r2SCAN run on orthorhombic SrCuO2, ε_[001] = -2.4%, uniaxial finished: cell volume per atom = 14.2 Å³ per atom
PBEsol+DMFT run on triple perovskite barium cobalt niobate, +2.25% [0001]/[11-20] shear strain finished: largest local d moment surviving at long times in the paramagnet = 2.835 Bohr magnetons, largest instantaneous d-shell magnetic moment = 2.872 Bohr magnetons
MACE-MPA-0 (machine-learned potential) run on TmZnIn (P63/mmc) finished: polycrystalline shear modulus in the Voigt-Reuss-Hill approximation = 41.36 GPa, Hill Young's modulus E_H = 99.64 GPa, c11 = 123.5 GPa, c12 = 33.15 GPa, c13 = 31.75 GPa, c33 = 77.56 GPa
r2SCAN run on WHfO4 (P213) finished: E_f = -2.31 eV atom⁻¹
HSE06 run on SrHgAs (P-6m2) (remark: doubtful: the cell is unstable against strain in DFT) finished: c11 = 35.33 GPa, c12 = 94.79 GPa, c13 = 16.27 GPa, c33 = 62.56 GPa, c44 = 21.57 GPa
PBEsol run on ZrMnRh2 (P4/mmm) finished: density = 9.602 g/cm^3, average nearest-neighbor distance ⟨d_NN⟩ = 2.727 Å, lattice constant a = 4.142 Å, cell length c = 3.547 Å, average distance from the Zr site to its 12 nearest neighbors = 2.794 Å
PBEsol run on Ag2SbScSe4 (Ama2) (remark: doubtful: the gap is so narrow that the bands may be inverted) finished: harmonic mean of the directional hole effective masses = 0.369 m_e
LDA run on Fe2Pt5Ni2Si (P4/mmm) finished: calculated E_gap = 0.00 eV